HSEsol gives In3GaSe3S (P3m1) (at 2 GPa) a calculated band gap of 1.26 eV.
GW (G0W0 from PBE) predicts that WS2 (P63/mmc) (+1.2% biaxial strain in the (0001) plane) has a calculated band gap of 1.37 eV. As measured, unstrained WS2 (2H, P63/mmc) has a band gap of 1.4 eV (bulk, indirect).
DFT-PBE predicts that Sb₄Si₃O₁₂ (#220) has a calculated band gap of 3.96 eV.
HSE06@PBE predicts that GaSBr (#59) (-1.2% uniaxial strain along [010]) has a calculated band gap of 2.21 eV.